With GAM, we obtain for a neutral Mg-on-Nb antisite in MgNbRuIr (space group F-43m) (32-atom cell, from the pure elements) (remark: doubtful) a formation energy of 1.2 eV.
Calculations on the (100) surface of Ga5As4Sb (space group I-4) (9.1 Å film) with sX-LDA yield a theoretical lowest direct bandgap of 1.288 eV.
Calculations on YNbSn (space group P4/nmm) with HISS yield a theoretical energy band gap of 0.0 eV.
With DFT-r2SCAN, we obtain for neutral V_Nb in Co5 Nb1 Ru1 W1 (space group Pmm2) (32-atom cell, from the pure elements) a formation energy of 4.2 eV.
With OFR2, we obtain for HfAu2Zn (space group Fm-3m) an average DOS within approximately ±0.2 eV of the Fermi level of 0.416 states/eV per atom and a ⟨v_F⟩ of 7.298 10⁵ m/s.
Calculations on Ag2 Al4 Ir1 Ni1 (space group Fmm2) with DFT-PBEsol yield a V/N of 14 Å3/atom.
With DFT-PBEsol, we obtain for a Ba1 Cu1 Sb1(11-20) slab (space group P6_3/mmc) (4.5 Å film) an E_vac − E_VBM of 3.4 eV.
Calculations on Sn_Al in Al1 In2 Zr3 (space group P4/mmm) (1 in 4) with DFT-PBEsol yield a substitution energy E_sub of -0.2 eV.